Calculated properties

## PtAu2Zn in P4/mmm, no. 123
r²SCAN results
states at the Fermi level: 0.17 per eV per atom

## Sr3Pt4Ga4 in I-43m
r²SCAN results
states at the Fermi level: 0.31 per eV per atom

## MgZnSn2 in P4/mmm
r²SCAN results
states at the Fermi level: 0.38 per eV per atom

## Ba2Sr3Al9 in R-3m
r²SCAN results
states at the Fermi level: 0.51 per eV per atom

## YPtZn2 in Cmcm, no. 63
r²SCAN results
states at the Fermi level: 0.54 per eV per atom

## MgGa7 in Fm-3m, no. 225
r²SCAN results
states at the Fermi level: 0.37 per eV per atom

## Ba2Pt2GaSn3 in Cm, no. 8
r²SCAN results
states at the Fermi level: 0.38 per eV per atom

## Ti3GaC in Cmcm, no. 63
r²SCAN results
states at the Fermi level: 0.63 per eV per atom

## CaAg6Au6 in Immm, no. 71
r²SCAN results
states at the Fermi level: 0.28 per eV per atom

## Sc6Ni2Sn in Immm, no. 71
r²SCAN results
states at the Fermi level: 0.52 per eV per atom

## YPd9Au2 in P4/mmm, no. 123
r²SCAN results
states at the Fermi level: 0.92 per eV per atom

## Y6InS4 in Cmcm
r²SCAN results
states at the Fermi level: 0.44 per eV per atom

## ZrNi12 in I4/mmm
r²SCAN results
states at the Fermi level: 1.22 per eV per atom

## TiNbB4 in P6/mmm, no. 191
r²SCAN results
states at the Fermi level: 0.23 per eV per atom

## Tl6PaCl12 in R-3, no. 148
r²SCAN+rVV10 results
states at the Fermi level: 0.58 per eV per atom

## Ca8ZnGa2 in C2/m, no. 12
r²SCAN results
states at the Fermi level: 0.36 per eV per atom